Computed values

formula	case	method	remark	ΔrG(25 °C) [kJ/mol]
aqueous reaction H3PO4 + In(OH)2(NHInF2(H2O))(H2O) → P(O)(OH)2(OInF2(H2O)) + In(OH)2(NH2)(H2O)	1 molar in pure water, molecules treated as undissociated, explicit solvent omitted	PBE0-D3(BJ)/SMD//B3LYP-D4	checked against only a few measurements	-20.0